DFT results

[r2SCAN+rVV10//rev-vdW-DF2] adsorbed Co(CH3N(CH2)CH2CH2N(CH3)CH3)Cl2 on the mixed Co–Si-terminated (100) facet of CoSi (remark: the same calculation in rev-vdW-DF2 missed its lab check; the slab's lower magnetic state isn't used): formation energy with Co(s), CH4(g), NH3(g), HCl(g) and H2(g) as reference species = 2.53 eV
[RPBE//rev-vdW-DF2] CNH2* on the Mo/N-terminated β-Mo2N(001) surface (remark: the same calculation in rev-vdW-DF2 missed its lab check): formation energy w.r.t. CH4(g) + NH3(g) + H2(g) = 1.30 eV
[optB88-vdW//rev-vdW-DF2] atomic O adsorbed on Ru(0001) precovered with 1.3 dmbd per nm², 1.59 nm² cell, dmbd: 2,3-dimethylbutadiene (remark: the same calculation in rev-vdW-DF2 missed its lab check on clean surfaces): E_form using H2O gas and H2 gas as references = -0.76 eV
[RPBE//rev-vdW-DF2] C2H5 adsorbed on Si-terminated hexagonal MoSi2(10-11) (remark: the same calculation in rev-vdW-DF2 missed its lab check): E_form using CH4 gas and H2 gas as references = 1.21 eV
[r2SCAN+rVV10//rev-vdW-DF2] SiH adsorbed on Ir(111) (remark: the same calculation in rev-vdW-DF2 missed its lab check): E_form using SiH4 gas and H2 gas as references = -2.34 eV
[r2SCAN+rVV10//rev-vdW-DF2] cyclo[CCHCHCHCHCH] ring adsorbed on the Si-terminated TiSi2(111) surface (C54 structure) (remark: the same calculation in rev-vdW-DF2 missed its lab check): E_form using CH4 gas and H2 gas as references = 7.03 eV
[optB88-vdW//rev-vdW-DF2] N(CH3)2/t-WSi2(112) (Si-terminated) (remark: the same calculation in rev-vdW-DF2 missed its lab check): formation energy w.r.t. CH4(g) + NH3(g) + H2(g) = 0.48 eV
[rev-vdW-DF2] adsorbed CH2CN on Co(0001) (remark: this method missed its lab check): formation energy w.r.t. CH4(g) + NH3(g) + H2(g) = 2.56 eV
[optB88-vdW//rev-vdW-DF2] TiHN(ads) on TiN(100) with N/Ti termination (remark: the same calculation in rev-vdW-DF2 missed its lab check): formation energy, ΔE_form, using solid Ti, NH3 gas and H2 gas as references = 0.04 eV
[HSE06] molecule of O2 occupying an interstice in an amorphous oxide of Ga and Zn in the atomic ratio 2:1, for EF at the CB minimum and a reservoir of O2 gas, at the edge of a void where it settles at charge 0 as triplet O2 with a 2.34 Å O–Zn bond, the remaining O having zero metal coordination (remark: a learned potential made the glass; not checked against measurements, and a related check on crystals missed; without dispersion; one site in one model; includes a lasting rearrangement of the glass): E_f (q = 0) = 1.19 eV
[rev-vdW-DF2] Mo((CH3)3CN)2(CH3NCH2)(N(CH3)2) adsorbed on Mo(321) (remark: this method missed its lab check; some starts fell apart, so it may be short-lived): formation energy relative to Mo(s), CH4(g), NH3(g) and H2(g) = 5.16 eV
[RPBE//rev-vdW-DF2] RhCl(CO) adsorbed on Rh(111) already carrying 6.0 N adatoms per square nanometre, 1.01 nm² surface supercell (remark: the same calculation in rev-vdW-DF2 missed its lab check on clean surfaces; the layer has a lower arrangement that the search missed): formation energy with Rh(s), CH4(g), H2O(g), HCl(g) and H2(g) as reference species = 1.82 eV, adsorption energy penalty vs. the clean surface (positive = weaker binding) = 0.69 eV
[optB88-vdW//rev-vdW-DF2] CH3CH2C* on NiSi(010) (Ni/Si termination, cell with b < a < c) (remark: the same calculation in rev-vdW-DF2 missed its lab check): E_form using CH4 gas and H2 gas as references = 1.93 eV
[HISS] V_O near the interface of SiO2 on Si0.5Ge0.5(001), Si0.5Ge0.5 lattice-matched in plane to Si, interface 2, 5.6 Å into a-SiO2, site CN = 2 (Si), εF at VBM of Si0.5Ge0.5, μ set by the O2 molecule (remark: one site in one model; not checked against measurements): E_f (q = 0) = 6.13 eV
[r2SCAN+rVV10//rev-vdW-DF2] CH3CHCH adsorbed on Al/Sc-terminated Al3Sc(111) (remark: the same calculation in rev-vdW-DF2 missed its lab check): E_form using CH4 gas and H2 gas as references = 2.78 eV
[HSE06 (relaxed in HSE06)] an interstitial O2 molecule in amorphous In-Ga-Zn oxide (In:Ga:Zn = 1:2:1), at a site beside a void where it rests at charge 0 as a triplet O2 molecule, with O bonded to Zn at 2.37 Å, and O bonded to no metal, Fermi level at the conduction band minimum, against O2 gas (remark: a learned potential made the glass; not checked against measurements, and a related check on crystals missed; without dispersion; one site in one model; includes a lasting rearrangement of the glass): E_f (q = 0) = 1.21 eV, E_f (q = -1) = 0.36 eV, E_f (q = -2) = -0.35 eV